Calculated properties

According to r²SCAN+rVV10, a gain peak (mostly the symmetric C-H stretch of CH3 bonded to N) in the infrared difference spectrum (after less before, reacting groups only, field normal to the surface, 20 cm-1 line width) of the step O-HfCl3* + MeNH2 → O-HfCl2(NHMe)* + HCl (earlier: HfCl4 binds at O-H and loses Cl as HCl) on Q³ α-cristobalite SiO$_2$(101) surface (4.9 SiOH nm⁻²) (cell area 1.6 nm²) (remark: not checked against measurements; the product may have lower forms) has an infrared intensity gained (per cell, as that of one line of the same height) of 6.7 km/mol.

At the G0W0@ωB97X-D3(BJ)//ωB97X-D3(BJ) level, gaseous SiFBr (name: bromofluorosilylene) shows a binding energy of occupied level 1 (counted from the highest, with levels of like energy grouped) of 10.3 eV, a binding energy of occupied level 2 (counted from the highest, with levels of like energy grouped) of 11.4 eV, a binding energy of occupied level 3 (counted from the highest, with levels of like energy grouped) of 11.5 eV, a binding energy of occupied level 4 (counted from the highest, with levels of like energy grouped) of 14.6 eV, a binding energy of occupied level 5 (counted from the highest, with levels of like energy grouped) of 16.4 eV and a binding energy of occupied level 6 (counted from the highest, with levels of like energy grouped) of 18.8 eV.